InGaZnO4 in the amorphous phase, Zn atom (bonded to 4 O; 2.94 Å from the defect) at interstitial H (charge +1; as a hydroxyl; nearest metals Ga at 2.5 Å, Zn at 2.5 Å, Zn at 2.7 Å, Ga at 2.7 Å and Ga at 2.8 Å)
functional: r2SCAN meta-GGA
remark: not checked against measurements; a learned potential made the glass; includes a lasting rearrangement of the glass; without the cell's charged background, about 0.2 eV higher per unit of positive charge; with the core hole its sign may differ
initial-state chemical shift of the Zn 1s binding energy from its mean in the defect-free film: 0.38 eV
Zn 1s BE shift (initial state only, same atom, defective minus pristine): 0.20 eV